Simulation summary

Measurements on Gd4GaSbS9 (Aea2) find a band gap of 2.41 eV (orthorhombic). With HSE06, we obtain for Gd4GaSbS9 [Aea2] a calculated band gap of 3.11 eV.
With r2SCAN, we obtain for Ti5TaCo6 [Immm] a states at the Fermi level per eV per atom of its element (Ti 3d) of 0.83, a states at the Fermi level per eV per atom of its element (Ta 5d) of 1.03 and a states at the Fermi level per eV per atom of its element (Co 3d) of 0.23.